DFT results

Compound, Case, Functional, Remark, Passivation reaction energy (negative if exothermic) exchanging atoms with N2 molecules and Si (Fermi level at mid-gap of Si0.75Ge0.25) [eV]
Si dangling bond (backed by two Si and one Ge) with N in place of the Si near the interface of SiO2 on Si0.75Ge0.25(110) strained to Si, at a depth of 0.9 Å in the Si0.75Ge0.25 from interface 2, HSE, one site in one model; not checked against measurements, -1.50